DFT-r2SCAN run on PbBPO5 (space group P3121), (21-30) surface finished: surface energy = 0.61 J/m2
DFT-HSE06 run on α-quartz SiO₂ (space group P3₂21, No. 154) finished: theoretical band gap = 7.87 eV; vs measured: band gap = 9.0 eV (quartz, approximate)
phonons alone in PBEsol, at 300 K run on TaSb₂ (space group C2/m, No. 12) finished: mean free path of electrons at 300 K = 21.1 nm
DFT-r2SCAN run on Ti₂Nb₂C₃ (space group R3̄m, No. 166) finished: density = 6.36 g/cm³, energy above competing phases = -5 meV/atom, cohesive energy = 7.27 eV/atom, states at Fermi level = 0.21 per eV per atom
r2SCAN+rVV10 run on Zr₂NiAs₂ (space group P6₃/mmc, No. 194) finished: shear modulus = 76 GPa, Young's modulus = 195 GPa
r2SCAN+U run on Ba₂MnV₂O₈(OH) (space group P2₁/m, No. 11) (remark: the magnetic order is undecided) finished: largest atomic moment = 3.35 μB, magnetisation = 0.23 T, lead of parallel spins over the best other order = 0.0 meV per magnetic atom
r2SCANh run on Mn5PdS8 (space group C2/m) (remark: the magnetic order is undecided) finished: net magnetic moment = 0.00 μB/atom
r2SCAN+rVV10 run on Ag2HgSnSe4 (space group Pmn21) finished: formation energy = -0.26 eV/atom